First-principles data

We ran HSE06+D3(BJ) on S on O's site near the interface of amorphous HfO2 on monolayer WS2 (1.3 Å into the amorphous HfO2 from interface 1, at a site bonded to 3 Hf) (remark: one site in one model; this method missed its lab check) and found that its A<sub>iso</sub>(33S) of the atom with the highest spin population, q = +1 is 34.9 MHz.
When C on Sb's site in Al8SbAs7 (space group F-43m) (an ordered alloy) is calculated with r2SCAN with HSE06 band edges (remark: this method missed its lab check), the highest stable defect charge state is 0.00 e and the lower end of the stable charge-state range is -1 e.
We ran ωB97X-D3(BJ) on the gas-phase oxidative-addition TS for IrCl3 + N2H4 → Ir(NH2)2Cl3 (triplet channel) and found that its imag. freq. (abs. value) is 768 cm^-1, its sum of Hirshfeld charges on the atoms of the first reactant is -0.31 e and its total spin population on the atoms of the first reactant is 1.35.
When the surface reaction SiH<sub>2</sub>Cl<sub>2</sub>* → SiHCl<sub>2</sub>* + H* on silicon-terminated NbSi<sub>2</sub>(10-12) precovered with 3.9 N(CH<sub>3</sub>)<sub>2</sub>/nm² (periodic surface cell of 1.53 square nanometres) is calculated with harmonic transition-state theory on r2SCAN+rVV10//rev-vdW-DF2 (remark: the same calculation in rev-vdW-DF2 missed its lab check on clean surfaces' barriers; an adsorbed state may be short-lived; it may split as it lands; the surface itself rearranges; the layer rearranges into a higher form than its reference, and a lower one may exist; getting through the layer probably has a higher barrier), the log₁₀ of the forward rate constant k<sub>f</sub> (s⁻¹) at 200 °C is 10.7, the log₁₀ of the forward rate constant k<sub>f</sub> (s⁻¹) at 300 °C is 10.8 and the log₁₀ of the forward rate constant k<sub>f</sub> (s⁻¹) at 400 °C is 10.9.
We ran optB88-vdW on rev-vdW-DF2 geometries on an ordered monolayer of the phosphonic acid C12H27O3P (R-PO(OH)2 → RPO3* + H2, R = dodecyl) on bare (111)-oriented copper surface (grafting density 5.21 molecules/nm², 2 per simulation cell) (remark: not checked against measurements; the molecules pull a cation off the surface, and may etch it) and found that its energy change per molecule on reaction of the gas with the uncoated surface (negative if energy is released) is -1.99 eV.
When N on O's site with added F near the interface of amorphous SiO2 on amorphous InGaZnO4 (1.3 Å into the amorphous InGaZnO4 from interface 1) is calculated with hybrid DFT (HSE06) (remark: one site in one model; its depth differs with its charge; not checked against measurements), the E<sub>B</sub>, positive when bound, relative to interstitial F 5.1 Å deep in amorphous InGaZnO<sub>4</sub>, E<sub>F</sub> = E<sub>CBM</sub> of amorphous InGaZnO<sub>4</sub> is -0.20 eV.
When NH<sub>2</sub>NH adsorbed on the Ru(10-15) surface with 1.8 preadsorbed acetylacetonate ligands per nm² (1.69 nm² cell, acac: acetylacetonate) is calculated with RPBE//rev-vdW-DF2 (remark: the same calculation in rev-vdW-DF2 missed its lab check on clean surfaces), the formation energy ΔE<sub>f</sub> with respect to gaseous NH<sub>3</sub> and H<sub>2</sub> is 1.22 eV.
We ran PW6B95-D3(BJ)//ωB97X-D3(BJ) on the post-reaction complex of the gas-phase protolysis ReF6 + H2O2 → Re(OOH)F5 + HF (spin doublet) (remark: not checked against measurements; strong spin-orbit coupling is left out) and found that its ΔH(298 K) relative to separated reactants is -64.0 kJ/mol.
When subsurface interstitial H under the Ti(0001) surface (1.9 H atoms/nm², most stable site 2.15 to 4.3 Å deep) is calculated with RPBE on rescaled rev-vdW-DF2 geometries (remark: the same calculation in rev-vdW-DF2 missed its lab check on pure metals; magnetic, but relaxed without spin), the energy relative to adsorbed H is 0.64 eV.
When an O atom (bonded to 1 In and 2 Ga; 2.61 Å from the defect) at an O vacancy (charge +2; the missing O was bonded to 1 In, 1 Ga and 2 Zn; nearest metals Ga at 2.5 Å, In at 2.6 Å, Zn at 2.6 Å, Zn at 3.4 Å and Ga at 3.5 Å) in amorphous In-Ga-Zn-O (In:Ga:Zn = 1:2:1) is calculated with DFT (r2SCAN) (remark: such values missed their lab check; a learned potential made the glass), the C_Q(¹⁷O) is 4.88 MHz and the electric-field-gradient (EFG) asymmetry η is 0.15.
We ran DFT (r2SCAN) on an O atom (bonded to 2 In and 1 Zn; 3.90 Å from the defect) at an O vacancy (charge 0; the missing O was bonded to 1 In, 1 Ga and 1 Zn; nearest metals Ga at 1.4 Å, Zn at 1.6 Å, In at 2.1 Å, Zn at 3.3 Å and Zn at 3.4 Å) in amorphous In-Ga-Zn oxide (In:Ga:Zn = 5:1:3) (remark: such values missed their lab check; a learned potential made the glass) and found that its C_Q(¹⁷O) is 4.10 MHz and its electric-field-gradient (EFG) asymmetry η is 0.18.
When N-for-O substitution in the amorphous HfO<sub>2</sub> layer of an Pt(111)-electrode stack (amorphous HfO<sub>2</sub> region, 8.9 Å away from the last atomic plane of the electrode at interface 1, bonded to 4×Hf, 9.9×10¹³ cm⁻²) is calculated with LAK (remark: one site in one model; includes a wider rearrangement of the stack; includes a false magnetism of the electrode; not checked against measurements), the defect formation energy at the electrode Fermi level, referenced to N<sub>2</sub> and O<sub>2</sub> molecules is 4.79 eV.
We ran DFT (r2SCAN) on a Zn atom (bonded to 4 O at 1.93 to 2.02 Å) in amorphous In-Ga-Zn-O (In:Ga:Zn = 5:1:6) (defect-free quenched configuration #7) (remark: such values missed their lab check; a learned potential made the glass) and found that its C_Q(⁶⁷Zn) is 25.4 MHz and its electric-field-gradient (EFG) asymmetry η is 0.56.
When the step CH<sub>3</sub>CH<sub>2</sub>I* → CH<sub>2</sub>CH<sub>2</sub>I* + H* on hfac-precovered Rh(111) (1.3 hfac/nm²) (1.57 nm² cell, hfac: hexafluoroacetylacetonate) is calculated with rev-vdW-DF2 (remark: this method missed its lab check on clean surfaces' barriers; the clean surface's cell may differ in width; further bonds break past the saddle), the ΔE<sub>TS</sub> relative to the clean surface (gas-phase reference for both) is 0.31 eV.
We ran r2SCAN-D4//ωB97X-D3(BJ) on the gas-phase dissociative ionization e⁻ + Pt(MeCp)HMe2 → Pt(MeCp)Me2⁺ + H + 2 e⁻ (remark: not checked against measurements) and found that its 0 K thermochemical threshold energy is 9.43 eV.
When the vacancy–O complex (V<sub>B</sub>–O<sub>N</sub>) in c-BN (charge -1, spin 1/2, about Cs symmetry, nucleus: B with 4 N at 1.47 to 1.59 Å, 3.06 Å from the atom with the most spin, mean of 2 alike) is calculated with PBEsol on HSE06 geometries, the isotropic ¹¹B hyperfine coupling constant is -3.89 MHz, the dipolar hyperfine coupling T of ¹¹B (A∥ = a<sub>iso</sub> + 2T) is 0.82 MHz, the ¹¹B nuclear quadrupole coupling eQV_zz/h is -1.17 MHz and the net spin within the atom's Voronoi cell is 0.000 electrons.
When CH<sub>3</sub>CHCH* → CH<sub>3</sub>CCH* + H* over the clean Al-terminated D023-ZrAl<sub>3</sub>(110) surface is calculated with optB88-vdW//rev-vdW-DF2 (remark: not checked against measurements), the reaction energy for separately adsorbed reactants and products is -0.05 eV.
We ran PBE0-D3(BJ)//ωB97X-D3(BJ) on the gas-phase silylation Ir(cod)Cp + SiH4 → Ir(SiH3)(cod) + CpH (cod: 1,5-cyclooctadiene) (remark: not checked against measurements) and found that its Δ<sub>r</sub>H(298 K) is 192.0 kJ/mol.
When the substitutional-interstitial Ru-O pair (Ru on the Co site) in Co (space group Fm-3m) (108-site cell, pair distance 3.07 Å, 3 common host neighbours, O with 6 Co neighbours, moments parallel) is calculated with RPBE on rescaled r2SCAN geometries (remark: not checked against measurements), the pair binding energy (positive when binding is favorable) is -0.046 eV.
When the band of the scissor of AsH2 bonded to Ge (one mode per cell) at the reacting site after the step AsH3(g) → AsH2* + H* (at the two atoms of one dimer (bare Ge and bare Ge)) on clean Ge(001)-2×1 (2.6 nm² cell) is calculated with DFT-PBEsol (remark: not checked against measurements; the product may have lower forms), the I<sub>IR</sub> per cell (E ⊥ surface) is 0.2 km/mol.
We ran r2SCAN+rVV10 on the reaction Ga-O-H* + SiH(NMe2)3 → Ga-O-SiH(NMe2)2* + HNMe2 (next cycle's ligand exchange; following O-H* + GaMe3 → O-GaMe2* + CH4 and then O-GaMe2* + H2O → O-GaMe(OH)* + CH4 and then O-GaMe(OH)* + H2O → O-Ga(OH)2* + CH4; the grafted Ga is bonded to one O and one OH of the surface) on α-cristobalite SiO<sub>2</sub>(101) with a single-silanol surface concentration of 4.9 × 10¹⁴ cm⁻² (computational cell spanning 1.63 nm^2) (remark: the starting surface has a lower form; so low a frequency is only rough) and found that its lower bound on the magnitude of the TS imaginary frequency is 105 cm^-1.
We ran HSE06-D3(BJ)//r2SCAN+rVV10 on the reaction Zr* + 2 B(CH3)3(g) → [2 B in Zr's place, with 2 CH3 adsorbed]* + Zr(CH3)4(g) at a top Zr atom (originally bonded to 6 O) on bare m-ZrO<sub>2</sub>(-111) surface (in-plane supercell area: 1.33 nm2) (remark: not checked against measurements) and found that its ΔE<sub>conv</sub> is 3.54 eV.
We ran rev-vdW-DF2 with HSE06 band edges on Sc substituting for Mo in α-MoTe<sub>2</sub> (chemical potentials referenced to the elemental phases) (remark: not checked against measurements) and found that its defect formation energy at mid-gap is -0.80 eV and its favored charge state for the Fermi level at the gap center is -1 e.
When the reaction Al-O + HBr → Al-Br + H-O of one molecule with one Al-O bond in Al<sub>2</sub>SiO<sub>5</sub> (amorphous) (at a typical 1.75 Å bond making Al–O–Al angles of 93° and 146°, target Al bonded to 4 O, leaving O to 3 Al) is calculated with r2SCAN+rVV10 (remark: this method missed its lab check on reaction energies; a learned potential made the glass; other bonds change too; the search is unsure in glasses with a metal; the molecule splits at another bond first), the net reaction energy E<sub>rxn</sub> (reference: molecule in vacuum and empty glass matrix, negative values favorable) is 1.09 eV.